Calculations on the (110) facet of TiNbPdZn (P4mm, tetragonal) (4.0 Å thick film) with r2SCAN+D3(BJ) yield a work function of 4.0 eV.
Calculations on the (010) surface of ZnAl3 (C2/m) (8.4 Å film) with LDA yield a work function of 4.1 eV.
With MS-PBEl, we obtain for the (010) surface of Ba4Ag2N (P21/m) (7.7 Å film) (remark: doubtful: the cells may differ in a second way, such as a distortion that only some of them made, so their differences needn't come from the stated change) a work function of 2.1 eV.
Calculations on the (010) facet of Ca₃Zn₄ (Immm, orthorhombic) (8.8 Å thick film) with r2SCAN yield a work function of 3.1 eV.
With PBEsol, we obtain for the (001) facet of PdNi₂Sn₄ (C2/m, monoclinic) (5.1 Å thick film) a work function of 4.4 eV.
With r2SCAN, we obtain for the (010) facet of TiPtGe₂ (Pmc2₁, orthorhombic) (12.9 Å thick film) a work function of 4.8 eV.
With TASK, we obtain for a (001) surface slab of CoNi₂ (slab thickness ca. 12 Å, Miller indices {111} referred to the underlying cubic lattice) a work function of 4.7 eV.
Calculations on the (110) facet of Sc₅Co₄Pd (P4/mmm, tetragonal) (8.7 Å thick film) with r2SCAN+rVV10 yield a work function of 4.0 eV.
With LDA, we obtain for Sc_W in a sheet of WSe₂ (Sc doping level: 25%) a work function of 5.5 eV.
With r2SCAN, we obtain for the (101) facet of Pd₄Bi₃ (I4/mmm, tetragonal) (7.0 Å thick film) a work function of 4.4 eV.
With HSE03, we obtain for the (112̄0) facet of AuCu₂InSn₄ (P3̄m1, trigonal) (10.8 Å thick film) a work function of 4.3 eV.
With HSEsol, we obtain for the (100) facet of LaSnO (P4/nmm, tetragonal) (6.1 Å thick film) a work function of 2.7 eV.
With HSE06, we obtain for the (101̄0) facet of BaCuO₂ (P3₁21, trigonal) (16.3 Å thick film) a work function of 3.9 eV.
Calculations on a freestanding sheet of HfZrNbS₆ (P312, trigonal) (4L) with r2SCAN yield a work function of 5.5 eV.
With r2SCAN+rVV10, we obtain for the (112̄0) facet of TiPdGe (P6̄m2, hexagonal) (6.4 Å thick film) a work function of 4.4 eV.
With r2SCAN, we obtain for the (001) facet of Ag₄Cu (Cmcm, orthorhombic) (6.0 Å thick film) a work function of 4.3 eV.
With PBEsol, we obtain for the (10-10) surface of Nb2Co3Al (P63/mmc) (4.2 Å film) a work function of 4.1 eV.
With PBEsol, we obtain for the (111) surface of VRu3 (Pm-3m) (8.7 Å film) a work function of 4.9 eV.
Calculations on the (100) facet of YIrSi₃ (I4mm, tetragonal) (8.3 Å thick film) with MS-PBEl yield a work function of 4.2 eV.
With r2SCAN, we obtain for the (001) surface of TaNb2O6 (P42/mnm) (8.7 Å film) a work function of 3.2 eV.
Calculations on the (100) surface of FePd2Ni5 (I4/mmm) (9.1 Å film) with r2SCAN yield a work function of 4.8 eV.
Calculations on the (100) facet of LaAg₄Al₂ (I4/mmm, tetragonal) (7.0 Å thick film) with r2SCAN+SOC yield a work function of 3.9 eV.
With LDA, we obtain for the (101) surface of AgCu4Zn5 (P4/mmm) (11.2 Å film) a work function of 4.7 eV.
Calculations on the (001) surface of Y3Te2Se (I4/mmm) (9.1 Å film) with r2SCAN (remark: doubtful) yield a work function of 3.0 eV.
With PBEsol, we obtain for the (112̄0) facet of Au₃AgZn₄ (R3̄m, rhombohedral) (6.6 Å thick film) a work function of 4.7 eV.
Calculations on the (110) facet of W₂IrRh (P4/mmm, tetragonal) (5.8 Å thick film) with r2SCAN+SOC yield a work function of 4.7 eV.
With PBEsol, we obtain for the (110) facet of Co₂Pt₃ (I4/mmm, tetragonal) (3.8 Å thick film) a work function of 5.4 eV.
Calculations on the (110) facet of FeRhPdZn (F4̄3m, cubic) (8.4 Å thick film) with r2SCAN yield a work function of 4.6 eV.
With HSE06, we obtain for the (110) facet of VMnGa (I4mm, tetragonal) (12.6 Å thick film) a work function of 4.7 eV.
With HSE06, we obtain for the (110) surface of Zr5Ti4Ir4 (I4/m) (14.9 Å film) a work function of 3.4 eV.
With HSE06, we obtain for the (0001) facet of Y₄Ir₂Pd (R3̄m, rhombohedral) (15.6 Å thick film) a work function of 2.6 eV.
Calculations on the (112̄0) facet of Mg₃Pd (P6₃/mmc, hexagonal) (6.9 Å thick film) with HSE06 yield a work function of 3.9 eV.